Calculated properties

| compound | case | theory | remark | segregation energy from the film's middle (negative if favorable) [eV per Y] |
|---|---|---|---|---|
| a free-standing (001) film of 6 cation layers cut from monoclinic (P21/c) HfO2 | 2×1 cell, bare, doped with 2 Y for Hf and 1 O vacancy per 53 Å² cell, dopants in the outermost cation layer | one-shot HSE06 on r²SCAN+rVV10 orbitals and geometries | the same calculation in r2SCAN+rVV10 missed its lab check; the doped film is only metastable with the dopants in the middle | -0.945 |
| free-standing (100) slab of polar orthorhombic (Pca21) ZrO$_{2}$ with 6 cation layers | polar axis ∥ c, uncapped, 1×2 cell, Zr-site Y doping in the first subsurface cation plane, 2 Y and 1 O vacancy per 51 Å² | r²SCAN+rVV10 | this method missed its lab check; the doped film is only metastable; the doped film is only metastable with the dopants in the middle | -0.134 |